Calculated properties

formula, symmetry, theory, remark, V/N [Å^3/atom]
CaGaInMg5, "C2/c, no. 15", rMS-RPBEl, -, 25
Ge2Sb2Sr, "C2/m, no. 12", SevenNet-0 (machine-learned potential), -, 29
P4SeTe3Y4, "Cm, no. 8", PET-MAD-S 1.6 (machine-learned potential), -, 24
VW3, "Fm-3m, no. 225", MACE-MPA-0 (machine-learned potential), -, 15
FeGa4In, "I4/mcm, no. 140", vdW-DF2, -, 21
ordered Sn0.25Ge0.75, "C2, no. 5", DFT-r2SCAN, -, 26
Ti3VAl2N2, P3m1, r2SCAN+D3(BJ), -, 12
InMgPt2, "I4/mmm, no. 139", DFT-r2SCAN, -, 16
Co5Mn, "P4/mmm, no. 123", DFT-PBEsol, doubtful, 10
Nb11Ta, "Immm, no. 71", MACE-MPA-0 (machine-learned potential), doubtful: it relaxed to a cell whose proportions differ from the given one's by over 8%, 18
Nb4Ru5Zn, P4/mmm, MACE-MPA-0 (machine-learned potential), -, 16
HfZr5N6, P-62m, DFT-r2SCAN, -, 13
HfAgAu3, Amm2, DFT-HSE06, -, 18
SrCuIn3, I4mm, DFT-r2SCAN, -, 25
K2NaYCl6, R-3, PET-MAD-S 1.6+D3(BJ) (machine-learned potential), -, 28
AgIn5Ni2Pd2, "P3m1, no. 156", DFT-r2SCAN, -, 19